Calculated properties

We ran r2SCAN+rVV10 on C4H7O4N7 (P-1) and found that its net magnetization is 0.00 μ_B/atom.
When Zr4BN3 (P63/mmc) is calculated with DFT (r2SCAN), the net magnetization is 0.00 μ_B/atom.
When OsVTe3 (P21/m) is calculated with r2SCAN+rVV10, the net magnetization is 0.00 μ_B/atom.
When La2C2F (C2/c) is calculated with r2SCAN+rVV10, the net magnetization is 0.00 μ_B/atom.
We ran DFT (r2SCAN) on magnesium germanide (Mg2Ge) (P63/mmc) and found that its net magnetization is 0.00 μ_B/atom.
We ran DFT (r2SCAN) on LaAsS3 (Pna21) and found that its net magnetization is 0.00 μ_B/atom.
When Sr2CuO2Se (P4/mmm) is calculated with DFT (r2SCAN), the net magnetization is 0.00 μ_B/atom.
When Cu2CdGeTe2Se2 (Fmm2) is calculated with DFT (r2SCAN), the net magnetization is 0.00 μ_B/atom.